Calculations on a nearest-neighbor B_{C}–Si_{C} pair in diamond (C) (charge 0, spin 1/2, about C3v symmetry, nucleus: C with 4 C at 1.53 to 1.55 Å, 2.31 Å from the atom with the most spin, mean of 3 alike) with HSE yield a ¹³C hyperfine tensor eigenvalue with the smallest absolute value of 18.5 MHz, a principal ¹³C hyperfine coupling constant of intermediate magnitude of 18.7 MHz, a ¹³C hyperfine principal value Azz (largest in magnitude) of 36.3 MHz and a core spin-polarisation contribution to the ¹³C Fermi contact term of -5.76 MHz.
With HSE, we obtain for a nearest-neighbor Al_{Si}–Mg_{Si} pair in 4H-SiC (4H polytype, charge -1, spin 1, on the hexagonal site of Si and the quasi-cubic site of Si, about Cs symmetry, nucleus: C with 3 Si at 1.86 to 1.87 Å and 1 Mg at 2.15 Å, 3.55 Å from the atom with the most spin) a ¹³C hyperfine tensor eigenvalue with the smallest absolute value of -1.76 MHz, a principal ¹³C hyperfine coupling constant of intermediate magnitude of -2.09 MHz, a ¹³C hyperfine principal value Azz (largest in magnitude) of 70.7 MHz and a core spin-polarisation contribution to the ¹³C Fermi contact term of -28.4 MHz.
Calculations on a nearest-neighbor C_{N}–Zr_{Al} pair in wurtzite AlN (charge +1, spin 1/2, about C3v symmetry, nucleus: C with 3 Al at 1.97 Å and 1 Zr at 2.10 Å, part of the defect and with the most spin) with HSE yield a ¹³C hyperfine tensor eigenvalue with the smallest absolute value of -10.3 MHz, a principal ¹³C hyperfine coupling constant of intermediate magnitude of -10.3 MHz, a ¹³C hyperfine principal value Azz (largest in magnitude) of 168 MHz and a core spin-polarisation contribution to the ¹³C Fermi contact term of -67.3 MHz.
With HSE, we obtain for a nearest-neighbor C_{Al}–Zr_{Al} pair in alpha-Al₂O₃ (charge +1, spin 1/2, about C3 symmetry, nucleus: C with 3 O at 1.39 Å, part of the defect and with the most spin) (remark: this charge is never the stable one) a ¹³C hyperfine tensor eigenvalue with the smallest absolute value of 419 MHz, a principal ¹³C hyperfine coupling constant of intermediate magnitude of 419 MHz, a ¹³C hyperfine principal value Azz (largest in magnitude) of 646 MHz and a core spin-polarisation contribution to the ¹³C Fermi contact term of -79.1 MHz.
With HSE, we obtain for a nearest-neighbor C_{O}–C_{O} pair in HfO₂ (Pca2₁) (charge -1, spin 1/2, on the O site with 4 Hf at a mean 2.18 Å and the O site with 4 Hf at a mean 2.18 Å, about C1 symmetry, nucleus: C with 1 C at 1.48 Å and 4 Hf at 2.18 to 2.52 Å, part of the defect and with the most spin) (remark: the electron may be partly the host's own) a ¹³C hyperfine tensor eigenvalue with the smallest absolute value of -10.3 MHz, a principal ¹³C hyperfine coupling constant of intermediate magnitude of -10.5 MHz, a ¹³C hyperfine principal value Azz (largest in magnitude) of 101 MHz and a core spin-polarisation contribution to the ¹³C Fermi contact term of -42.2 MHz.